DFT results

Compound; Space group; Method; Result
Ba4Cu2Sc2O9; Fmmm, No. 69; r2SCAN+U; "MFP above which phonons contribute half of κL at 300 K from the Boltzmann transport equation with r²SCAN+U 16.9 nm; four-phonon contribution to the total scattering rate of heat-carrying phonons at 300 K (BTE, r2SCAN+U) 9.2 %"
Ca2Fe3Sb(PO4)6; R3; r2SCAN+U; "MFP above which phonons contribute half of κL at 300 K from the Boltzmann transport equation with r²SCAN+U 2.0 nm; four-phonon contribution to the total scattering rate of heat-carrying phonons at 300 K (BTE, r2SCAN+U) 32.8 %"
V2SiO4; Fd-3m, No. 227; r2SCAN+U; "MFP above which phonons contribute half of κL at 300 K from the Boltzmann transport equation with r²SCAN+U 89.6 nm; four-phonon contribution to the total scattering rate of heat-carrying phonons at 300 K (BTE, r2SCAN+U) 3.7 %; increase in κL for isotopically pure versus natural material at 300 K in r2SCAN+U 0.3 %"
6H delafossite AgCoO2; -; r2SCAN+U; "MFP above which phonons contribute half of κL at 300 K from the Boltzmann transport equation with r²SCAN+U 85.7 nm; r2SCAN+U BTE mean phonon thermal conductivity at 300 K neglecting phonon-isotope scattering 80.64 W/mK; four-phonon contribution to the total scattering rate of heat-carrying phonons at 300 K (BTE, r2SCAN+U) 9.7 %"
CuTi2O5; C2/c, No. 15; r2SCAN+U; "MFP above which phonons contribute half of κL at 300 K from the Boltzmann transport equation with r²SCAN+U 17.8 nm; four-phonon contribution to the total scattering rate of heat-carrying phonons at 300 K (BTE, r2SCAN+U) 7.6 %; proportion of r2SCAN+U κ_lat remaining with grain-boundary scattering in 50 nm grains at 300 K 72 %"
Nd3Ni2TaO9; P2_1/c, No. 14; r2SCAN+U; "MFP above which phonons contribute half of κL at 300 K from the Boltzmann transport equation with r²SCAN+U 37.5 nm; four-phonon contribution to the total scattering rate of heat-carrying phonons at 300 K (BTE, r2SCAN+U) 3.8 %"
Na2PbNiO4; C2/c; r2SCAN+U; "MFP above which phonons contribute half of κL at 300 K from the Boltzmann transport equation with r²SCAN+U 30.6 nm; four-phonon contribution to the total scattering rate of heat-carrying phonons at 300 K (BTE, r2SCAN+U) 5.6 %"
ZnNi4O5; C2/m, No. 12; r2SCAN+U; "MFP above which phonons contribute half of κL at 300 K from the Boltzmann transport equation with r²SCAN+U 117.4 nm; four-phonon contribution to the total scattering rate of heat-carrying phonons at 300 K (BTE, r2SCAN+U) 8.2 %"
NiMnO3; R3c, No. 161; r2SCAN+U; "MFP above which phonons contribute half of κL at 300 K from the Boltzmann transport equation with r²SCAN+U 79.5 nm; four-phonon contribution to the total scattering rate of heat-carrying phonons at 300 K (BTE, r2SCAN+U) 2.0 %"
Hg2Ni3TeO8; R-3m, No. 166; r2SCAN+U; "MFP above which phonons contribute half of κL at 300 K from the Boltzmann transport equation with r²SCAN+U 13.2 nm; four-phonon contribution to the total scattering rate of heat-carrying phonons at 300 K (BTE, r2SCAN+U) 15.0 %"
Mg2CrTa2O8; P-1, No. 2; r2SCAN+U; "MFP above which phonons contribute half of κL at 300 K from the Boltzmann transport equation with r²SCAN+U 30.6 nm; four-phonon contribution to the total scattering rate of heat-carrying phonons at 300 K (BTE, r2SCAN+U) 5.7 %"
Y5Mo2O12; C2; r2SCAN+U; "MFP above which phonons contribute half of κL at 300 K from the Boltzmann transport equation with r²SCAN+U 10.6 nm; four-phonon contribution to the total scattering rate of heat-carrying phonons at 300 K (BTE, r2SCAN+U) 8.0 %"